DFT results

With HSEsol, we obtain for the (110) surface of Ge5Si (C2/m) (7.6 Å film, hydrogen-capped) an electron affinity of 2.83 eV.
Calculations on an Al4PAs2Sb(100) slab (I-42m, tetragonal) (5.7 Å film) with PBEsol+D3(BJ) yield an electron affinity of 5.10 eV.
Calculations on a bismuth-on-tin substitution (Bi_Sn) in a sheet of Sn2GeS2Se4 (7.14% Bi) with HSE06 yield an electron affinity of 5.94 eV.
With HSE12s, we obtain for a Na2Li2NpO5(010) slab (Cm, monoclinic) (6.7 Å film) an electron affinity of 1.68 eV.
With r2SCAN+rVV10, we obtain for a neutral Se-on-Pb antisite in a sheet of PbSnSe2 (36-atom cell) (remark: doubtful) an electron affinity of 5.06 eV.
With r2SCAN, we obtain for an ordered In0.5Al0.5N(010) slab (Pna21, orthorhombic) (16.6 Å film) an electron affinity of 3.98 eV.
Calculations on the (100) surface of SrCuSF (P4/nmm) (9.7 Å film) with r2SCAN+D4 yield an electron affinity of 1.77 eV.
Calculations on a CdGa4Bi4S(010) slab (R3m, rhombohedral) (4.4 Å film) with r2SCAN+D4 yield an electron affinity of 3.60 eV.